DFT results

- amorphous InGaZnO4 with no surface termination, one impact of a neutral 25 eV Ar atom, normally incident, offset 0.1 Å from the centre of the widest interatomic gap at the top, straight-line path 1.13 Å from the O 1.8 Å below the top and 1.83 Å from the Zn 2.4 Å below the top, T_s = 0 K, depth positive into the host from its highest atom, negative above: r²SCAN molecular dynamics (remark: one trajectory, not a mean; a learned potential made the glass) depth of the impinging particle after 393.3 fs of simulation time -2.75 Å
- clean Si0.5Ge0.5(100)-p(2×2) surface with buckled dimers, one impact of a neutral 50 eV Ar atom, incidence angle 0° from the normal, aiming point displaced 0.1 Å from the centre of the widest gap between the outermost atoms, closest approach of the incident line 0.51 Å to Ge 2.9 Å down and 1.52 Å to Ge 4.3 Å down from the top, substrate temperature 0 K, depths taken below the uppermost host atom, with negative values above it: r²SCAN molecular dynamics (remark: the slab is thin for this impact; one trajectory, not a mean) depth of the impinging particle after 28.8 fs of simulation time 1.84 Å, depth of the impinging particle after 53.6 fs of simulation time 1.93 Å, depth of the impinging particle after 85.5 fs of simulation time 0.59 Å, depth of the impinging particle after 115.4 fs of simulation time -1.26 Å, depth of the impinging particle after 144.4 fs of simulation time -3.12 Å
- F-Si(100)(2×1) with one Si-F bond on each dimer atom, one impact of a neutral 25 eV F atom, normal incidence, b = 1.31 Å and 0.63 Å to Si atoms at 2.5 Å and 3.9 Å below the top respectively, T_s = 0 K, depth counted from the highest atom of the host, positive below: r²SCAN molecular dynamics (remark: the slab is thin for this impact; one trajectory, not a mean) depth of the impinging particle after 0.6 fs of simulation time -3.48 Å, depth of the impinging particle after 4.5 fs of simulation time -2.85 Å, depth of the impinging particle after 8.4 fs of simulation time -2.22 Å, depth of the impinging particle after 12.4 fs of simulation time -1.59 Å, depth of the impinging particle after 16.3 fs of simulation time -0.96 Å, depth of the impinging particle after 20.1 fs of simulation time -0.33 Å
- β-Si3N4(0001) with 6.0 NH2 and 6.0 NH per nm², after 6.0 exchanges per nm² of NH2 for Cl, one impact of a neutral 25 eV Ar atom, incident along the normal, on a line that passes 0.08 Å from H 0.7 Å above the top and 0.49 Å from N 0.1 Å below the top, slab at 0 K, depths below the host's highest atom, negative above it: r²SCAN molecular dynamics (remark: one trajectory, not a mean) depth of the impinging particle after 1.2 fs of simulation time -4.60 Å, depth of the impinging particle after 7.1 fs of simulation time -3.95 Å, depth of the impinging particle after 13 fs of simulation time -3.31 Å, depth of the impinging particle after 19 fs of simulation time -2.66 Å, depth of the impinging particle after 25.1 fs of simulation time -2.04 Å, depth of the impinging particle after 32.7 fs of simulation time -1.38 Å
- α-quartz SiO2(0001) with 9.7 geminal silanols per nm², F-substituted at 6.3 OH sites per nm², one impact of a neutral 25 eV Ar atom, incident along the normal, aimed at a point 0.1 Å from the highest Si atom, on a line that passes 1.10 Å from F 0.1 Å above the top and 1.50 Å from O 0.4 Å below the top, slab at 0 K, depths below the host's highest atom, negative above it: r²SCAN molecular dynamics (remark: one trajectory, not a mean) depth of the impinging particle after 1.2 fs of simulation time -3.20 Å, depth of the impinging particle after 7.1 fs of simulation time -2.55 Å, depth of the impinging particle after 13 fs of simulation time -1.91 Å, depth of the impinging particle after 20.4 fs of simulation time -1.19 Å, depth of the impinging particle after 30.4 fs of simulation time -0.54 Å, depth of the impinging particle after 54.1 fs of simulation time -0.38 Å
- bare W(100), one impact of a neutral 25 eV He atom, incident along the normal, on a line that passes 1.86 Å from W at the top and 1.91 Å from W at the top, slab at 0 K, depths below the host's highest atom, negative above it: r²SCAN molecular dynamics (remark: one trajectory, not a mean) depth of the impinging particle after 0.4 fs of simulation time -2.97 Å, depth of the impinging particle after 2.3 fs of simulation time -2.32 Å, depth of the impinging particle after 4.1 fs of simulation time -1.67 Å, depth of the impinging particle after 6 fs of simulation time -1.02 Å, depth of the impinging particle after 8 fs of simulation time -0.37 Å, depth of the impinging particle after 10 fs of simulation time 0.27 Å